PBEsol on HSE06 geometries gives a La atom occupying a Zr lattice site in monoclinic ordered Hf<sub>0.5</sub>Zr<sub>0.5</sub>O<sub>2</sub> (space group Pc) (polar orthorhombic phase, Hf and Zr in alternate (001) planes, charge +2, spin 3/2, about C1 symmetry, nucleus: Hf with 7 O at 2.02 to 2.32 Å, 5.11 Å from the atom with the most spin) (remark: a lower, rearranged state exists; the ground state is unsure; the defect's images may have set the spin's place; the isotropic part lacks core polarization) an isotropic ¹⁷⁷Hf hyperfine coupling a of -5.57 MHz and an axial ¹⁷⁷Hf hyperfine coupling b (A∥ = a + 2b) of -0.30 MHz.
PBEsol on HSE06 geometries gives N on O's site next to Si on Hf's site in monoclinic HfO2 (space group P21/c) (charge 0, spin 1/2, on the O site with 4 Hf at a mean 2.20 Å, about C1 symmetry, nucleus: Hf with 6 O at 2.01 to 2.30 Å and 1 N at 2.38 Å, 2.38 Å from the atom with the most spin) (remark: this charge is never the stable one; the isotropic part lacks core polarization) an isotropic ¹⁷⁷Hf hyperfine coupling a of -0.68 MHz and an axial ¹⁷⁷Hf hyperfine coupling b (A∥ = a + 2b) of 1.09 MHz.
HSE06 hybrid DFT predicts that a vacancy of Si in HfSiO4 (space group I41/amd) (charge -1, spin 1/2, about C1 symmetry, nucleus: Hf with 8 O at 1.97 to 2.40 Å, 3.2 Å from the atom with the most spin) (remark: the isotropic part lacks core polarization) has an isotropic ¹⁷⁷Hf hyperfine coupling a of -5.29 MHz and an axial ¹⁷⁷Hf hyperfine coupling b (A∥ = a + 2b) of -0.21 MHz.